First-principles data

When ZnHfF6 (space group R-3) is calculated with r2SCAN shifted to the HSE06 gap, the long-wavelength limit of the optical refractive index n∞ is 1.46, the optical dielectric constant is 2.14, the n(589 nm) is 1.47, the optical birefringence (λ → ∞) is 0.002, the Δn at 589 nm is 0.002 and the Vd is 90.
We ran r²SCAN on Ta2WCu (space group P4/mmm) and found that its bulk resistivity times mean free path along the axis where the product is largest is 10.4 ×10⁻¹⁶ Ω m².
When LaNi3Ga4 (space group P4/mmm) is calculated with r²SCAN, the Ga 4s electron count per atom (filled states) is 1.1, the occupied Ga 4s band center relative to the Fermi level is -6.60 eV, the Ga 4p electron count per atom (filled states) is 2.2 and the occupied Ga 4p band center relative to the Fermi level is -3.55 eV.
When BaLaCuS3 (space group Pnma) is calculated with r2SCAN+rVV10, the hole effective mass along the b axis is 0.78 mₑ, the c-axis hole mass mh,c is 13 mₑ and the hole effective mass along [100] is 25 mₑ.
We ran r²SCAN on Ba2CePaO6 (space group Fm-3m) and found that its highest-frequency O NQR line is 0.627 MHz.
We ran r²SCAN on Ca2Pt3Ga5 (space group Ibam) and found that its Ca 3d contribution to N(EF) in states per eV per Ca atom is 0.28, its Pt 5d contribution to N(EF) in states per eV per Pt atom is 0.19, its Ga 4s contribution to N(EF) in states per eV per Ga atom is 0.046 and its Ga 4p contribution to N(EF) in states per eV per Ga atom is 0.30.
We ran r2SCAN+rVV10 on C7H4N2O2Se (space group P21) and found that its hole effective mass along [100] is 2.6 mₑ, its out-of-plane hole effective mass (⊥ ab) is 11 mₑ and its hole effective mass along the b axis is 14 mₑ.
We ran r²SCAN on ScMgCo (space group I4mm) and found that its zz component of the Sc electric-field-gradient tensor in its principal axis system is 1.50 ×10²¹ V/m², its EFG asymmetry parameter η at the Sc site is 0.00, its absolute value of the nuclear quadrupole coupling constant of scandium is 8.00 MHz, its highest-frequency Sc NQR line is 1.71 MHz, its zz component of the Mg electric-field-gradient tensor in its principal axis system is -0.26 ×10²¹ V/m² and its EFG asymmetry parameter η at the Mg site is 0.00.
We ran r2SCAN+rVV10 on C8H5NO (space group P21/c) and found that its absolute value of the nuclear quadrupole coupling constant of nitrogen is 3.83 MHz and its highest-frequency N NQR line is 2.92 MHz.
We ran r²SCAN on Ni8BAs2 (space group C2/m) and found that its Ni 3d electron count per atom (filled states) is 8.9, its occupied Ni 3d band center relative to the Fermi level is -2.01 eV, its B 2p electron count per atom (filled states) is 2.8, its occupied B 2p band center relative to the Fermi level is -4.50 eV, its As 4s electron count per atom (filled states) is 1.6 and its occupied As 4s band center relative to the Fermi level is -13.03 eV.
When Ca2Pt3CuSi4 (space group P-4m2) is calculated with r²SCAN, the Pt 5d electron count per atom (filled states) is 9.0, the occupied Pt 5d band center relative to the Fermi level is -4.47 eV, the Cu 3d electron count per atom (filled states) is 9.7, the occupied Cu 3d band center relative to the Fermi level is -3.53 eV, the Si 3p electron count per atom (filled states) is 3.1 and the occupied Si 3p band center relative to the Fermi level is -3.83 eV.
When K2ZnSnTe4 (space group I-42m) is calculated with r2SCAN+rVV10, the cell volume per atom is 32.6 Å^3/atom.
When ScZrIr2 (space group P4/mmm) is calculated with r²SCAN, the elastic constant C11 is 277 GPa, the elastic constant C12 is 116 GPa, the elastic constant C13 is 145 GPa, the elastic constant C33 is 282 GPa, the elastic constant C44 is 73.7 GPa and the elastic constant C66 is 66.4 GPa.
We ran r²SCAN on Y2MgZrN (space group P4/mmm) and found that its zz component of the Y electric-field-gradient tensor in its principal axis system is -10.9 ×10²¹ V/m², its EFG asymmetry parameter η at the Y site is 0.47, its zz component of the Mg electric-field-gradient tensor in its principal axis system is -0.11 ×10²¹ V/m², its EFG asymmetry parameter η at the Mg site is 0.00, its absolute value of the nuclear quadrupole coupling constant of magnesium is 0.529 MHz and its highest-frequency Mg NQR line is 0.159 MHz.
We ran r²SCAN on ordered Ba0.5Sr0.5AlSi (space group P-3m1) and found that its zz component of the Ba electric-field-gradient tensor in its principal axis system is -2.36 ×10²¹ V/m², its EFG asymmetry parameter η at the Ba site is 0.00, its absolute value of the nuclear quadrupole coupling constant of barium is 13.5 MHz, its highest-frequency Ba NQR line is 6.74 MHz, its zz component of the Sr electric-field-gradient tensor in its principal axis system is 0.56 ×10²¹ V/m² and its EFG asymmetry parameter η at the Sr site is 0.00.
We ran r2SCAN+rVV10 on EuAt2 (space group P-3m1) and found that its magnetization M is 0.00 Bohr magnetons per atom.